At the DFT (PBEsol) level, F₃In₂O₃TlW in R3 shows an onset of strong absorption (10 per μm) of 2.482 eV, a reflectance at 589 nm of 24.44 %, a refractive index at 589 nm of 2.956, an extinction coefficient at 589 nm of 0.001, a refractive index at 193 nm of 1.972 and an extinction coefficient at 193 nm of 1.232.
According to r2SCAN meta-GGA, AgLi₂PSe₄ in I-42m has an onset of strong absorption (10 per μm) of 2.281 eV, a reflectance at 589 nm of 26.25 %, a refractive index at 589 nm of 3.096, an extinction coefficient at 589 nm of 0.114, a refractive index at 193 nm of 2.223 and an extinction coefficient at 193 nm of 0.914.
According to RS-DDH, CsKTeCl4I2 in I-4m2 has an onset of strong absorption (10 per μm) of 3.739 eV, a reflectance at 589 nm of 12.55 %, a refractive index at 589 nm of 2.097, an extinction coefficient at 589 nm of 0.000, a refractive index at 193 nm of 1.615 and an extinction coefficient at 193 nm of 1.052.
At the r2SCAN meta-GGA level, Al3Ga3PAs5 in R3 shows an onset of strong absorption (10 per μm) of 2.757 eV, a reflectance at 589 nm of 30.71 %, a refractive index at 589 nm of 3.484, an extinction coefficient at 589 nm of 0.091, a refractive index at 193 nm of 1.433 and an extinction coefficient at 193 nm of 2.853.
According to SCAN+rVV10, Hf substituting for Zr in ZrTeSe4 in P2/m (1 in 4) has an onset of strong absorption (10 per μm) of 1.418 eV, a reflectance at 589 nm of 47.11 %, a refractive index at 589 nm of 3.898, an extinction coefficient at 589 nm of 2.343, a refractive index at 193 nm of 1.250 and an extinction coefficient at 193 nm of 1.657.
According to M11, Cs2LiAgBr4 in P4mm has an onset of strong absorption (10 per μm) of 9.406 eV, a reflectance at 589 nm of 4.527 %, a refractive index at 589 nm of 1.540, an extinction coefficient at 589 nm of 0.000, a refractive index at 193 nm of 1.635 and an extinction coefficient at 193 nm of 0.000.
According to B1WC, ordered ZnS₀.₇₅Te₀.₂₅ in Cm has an onset of strong absorption (10 per μm) of 3.795 eV, a reflectance at 589 nm of 20.36 %, a refractive index at 589 nm of 2.644, an extinction coefficient at 589 nm of 0.034, a refractive index at 193 nm of 3.206 and an extinction coefficient at 193 nm of 2.170.
At the r2SCAN meta-GGA level, SrSnO3 in Imma shows an onset of strong absorption (10 per μm) of 4.020 eV, a reflectance at 589 nm of 11.45 %, a refractive index at 589 nm of 2.023, an extinction coefficient at 589 nm of 0.000, a refractive index at 193 nm of 2.280 and an extinction coefficient at 193 nm of 0.338.
According to DD-r²SCANH, Au₂BaS₂Se₂Si in P2₁2₁2 has an onset of strong absorption (10 per μm) of 3.585 eV, a reflectance at 589 nm of 19.67 %, a refractive index at 589 nm of 2.594, an extinction coefficient at 589 nm of 0.002, a refractive index at 193 nm of 2.348 and an extinction coefficient at 193 nm of 1.700.
According to evGW0@PBEsol, CrInO₆Sc in Fmm2 has an onset of strong absorption (10 per μm) of 4.867 eV, a reflectance at 589 nm of 13.57 %, a refractive index at 589 nm of 2.167, an extinction coefficient at 589 nm of 0.000, a refractive index at 193 nm of 2.397 and an extinction coefficient at 193 nm of 0.844.
At the DFT (PBEsol) level, Ca₄GeTe₅ in I4 shows an onset of strong absorption (10 per μm) of 1.832 eV, a reflectance at 589 nm of 28.44 %, an extinction coefficient at 589 nm of 0.380, a refractive index at 193 nm of 1.371 and an extinction coefficient at 193 nm of 2.126.
According to r2SCAN meta-GGA, barium hexafluorostannate (BaSnF₆) in R-3m has an onset of strong absorption (10 per μm) of 7.098 eV, a reflectance at 589 nm of 4.206 %, a refractive index at 589 nm of 1.516, an extinction coefficient at 589 nm of 0.000, a refractive index at 193 nm of 1.736 and an extinction coefficient at 193 nm of 0.007.
At the HSE06 hybrid DFT level, ZnAlNO in Pca21 shows an onset of strong absorption (10 per μm) of 4.762 eV, a reflectance at 589 nm of 10.61 %, a refractive index at 589 nm of 1.966, an extinction coefficient at 589 nm of 0.000, a refractive index at 193 nm of 2.211 and an extinction coefficient at 193 nm of 0.340.
According to r2SCAN meta-GGA, Ag₂CdS₂SeSnTe in Cm has an onset of strong absorption (10 per μm) of 1.840 eV, a reflectance at 589 nm of 25.53 %, a refractive index at 589 nm of 2.855, an extinction coefficient at 589 nm of 0.690, a refractive index at 193 nm of 2.002 and an extinction coefficient at 193 nm of 1.879.
At the r2SCAN meta-GGA level, CuGaBr4 in C2 shows an onset of strong absorption (10 per μm) of 2.724 eV, a reflectance at 589 nm of 13.88 %, a refractive index at 589 nm of 2.188, an extinction coefficient at 589 nm of 0.013, a refractive index at 193 nm of 2.094 and an extinction coefficient at 193 nm of 0.338.
At the HSE06 hybrid DFT level, F₄H₂Sr in Fddd shows an onset of strong absorption (10 per μm) of 10.65 eV, a reflectance at 589 nm of 2.202 %, a refractive index at 589 nm of 1.349, an extinction coefficient at 589 nm of 0.000, a refractive index at 193 nm of 1.394 and an extinction coefficient at 193 nm of 0.000.
At the HSE06 hybrid DFT level, Be₂Hg₃Te₁₀Zn₅ in Pm shows an onset of strong absorption (10 per μm) of 2.434 eV, a reflectance at 589 nm of 29.69 %, a refractive index at 589 nm of 3.383, an extinction coefficient at 589 nm of 0.188, a refractive index at 193 nm of 1.923 and an extinction coefficient at 193 nm of 2.292.
At the DFT-LDA level, RbAlS2 in C2/c shows an onset of strong absorption (10 per μm) of 4.266 eV, a reflectance at 589 nm of 14.15 %, a refractive index at 589 nm of 2.206, an extinction coefficient at 589 nm of 0.000, a refractive index at 193 nm of 2.547 and an extinction coefficient at 193 nm of 1.729.
According to TPSSh, Al₂AsIn₄P₂Sb₃ in Pm has an onset of strong absorption (10 per μm) of 2.164 eV, a reflectance at 589 nm of 35.07 %, a refractive index at 589 nm of 3.855, an extinction coefficient at 589 nm of 0.424, a refractive index at 193 nm of 1.134 and an extinction coefficient at 193 nm of 2.546.
At the r2SCAN meta-GGA level, Cs₂LiSb in Cmcm shows an onset of strong absorption (10 per μm) of 2.038 eV, a reflectance at 589 nm of 33.40 %, a refractive index at 589 nm of 3.602, an extinction coefficient at 589 nm of 0.673, a refractive index at 193 nm of 1.016 and an extinction coefficient at 193 nm of 0.978.
According to DFT (PBEsol), iron trialuminide (FeAl₃) in P4₂/mnm has an onset of strong absorption (10 per μm) of 0.889 eV, a reflectance at 589 nm of 49.75 %, a refractive index at 589 nm of 4.843, an extinction coefficient at 589 nm of 2.101, a refractive index at 193 nm of 0.918 and an extinction coefficient at 193 nm of 2.675.
At the DD-r²SCANH level, zinc metastannate (ZnSnO₃) in R-3c shows an onset of strong absorption (10 per μm) of 4.945 eV, a reflectance at 589 nm of 9.627 %, a refractive index at 589 nm of 1.900, an extinction coefficient at 589 nm of 0.000, a refractive index at 193 nm of 2.070 and an extinction coefficient at 193 nm of 0.305.
According to HSE06 hybrid DFT, Pb₅S₃Se₂SnTe in Cm has an onset of strong absorption (10 per μm) of 1.689 eV, a reflectance at 589 nm of 46.65 %, a refractive index at 589 nm of 5.057, an extinction coefficient at 589 nm of 1.108, a refractive index at 193 nm of 0.941 and an extinction coefficient at 193 nm of 1.674.
At the HSE06 hybrid DFT level, Y4N2SSe2 in C2/m shows an onset of strong absorption (10 per μm) of 3.665 eV, a reflectance at 589 nm of 19.36 %, a refractive index at 589 nm of 2.571, an extinction coefficient at 589 nm of 0.000, a refractive index at 193 nm of 2.400 and an extinction coefficient at 193 nm of 1.607.
At the r2SCAN meta-GGA level, Ga₂MgN₄Sn in Pmm2 shows an onset of strong absorption (10 per μm) of 2.993 eV, a reflectance at 589 nm of 19.32 %, a refractive index at 589 nm of 2.539, an extinction coefficient at 589 nm of 0.252, a refractive index at 193 nm of 2.518 and an extinction coefficient at 193 nm of 1.199.
At the HLE17 level, Cd₂O₄Zr in P4₃22 shows an onset of strong absorption (10 per μm) of 4.230 eV, a reflectance at 589 nm of 11.56 %, a refractive index at 589 nm of 2.030, an extinction coefficient at 589 nm of 0.000, a refractive index at 193 nm of 1.827 and an extinction coefficient at 193 nm of 1.101.
According to rev-vdW-DF2, Cl₄Hf₂S₃Te in Cm has an onset of strong absorption (10 per μm) of 2.931 eV, a reflectance at 589 nm of 21.44 %, a refractive index at 589 nm of 2.664, an extinction coefficient at 589 nm of 0.375, a refractive index at 193 nm of 2.133 and an extinction coefficient at 193 nm of 1.232.
At the SCAN+rVV10 level, Mg₂Pb₃Se₃Te₂ in Imm2 shows an onset of strong absorption (10 per μm) of 1.714 eV, a reflectance at 589 nm of 52.80 %, a refractive index at 589 nm of 5.811, an extinction coefficient at 589 nm of 1.689, a refractive index at 193 nm of 1.578 and an extinction coefficient at 193 nm of 1.689.
At the r2SCAN meta-GGA level, Pb₃Se₂SnTe₂ in Imm2 shows an onset of strong absorption (10 per μm) of 1.292 eV, a reflectance at 589 nm of 58.51 %, a refractive index at 589 nm of 5.902, an extinction coefficient at 589 nm of 3.044, a refractive index at 193 nm of 1.157 and an extinction coefficient at 193 nm of 1.323.
At the AK13 level, ordered Zn₀.₂Cd₀.₈Se in I-4 shows an onset of strong absorption (10 per μm) of 3.252 eV, a reflectance at 589 nm of 19.76 %, a refractive index at 589 nm of 2.599, an extinction coefficient at 589 nm of 0.049, a refractive index at 193 nm of 2.165 and an extinction coefficient at 193 nm of 1.044.
According to HSE06 hybrid DFT, Cu₆Li₂Te₈TiZr in F-43m has an onset of strong absorption (10 per μm) of 2.419 eV, a reflectance at 589 nm of 29.66 %, a refractive index at 589 nm of 3.392, an extinction coefficient at 589 nm of 0.007, a refractive index at 193 nm of 1.943 and an extinction coefficient at 193 nm of 1.568.
According to HSE06 hybrid DFT, Cu2ZnGeSe4 in Fmm2 has an onset of strong absorption (10 per μm) of 1.753 eV, a reflectance at 589 nm of 31.12 %, a refractive index at 589 nm of 3.256, an extinction coefficient at 589 nm of 0.892, a refractive index at 193 nm of 2.437 and an extinction coefficient at 193 nm of 1.648.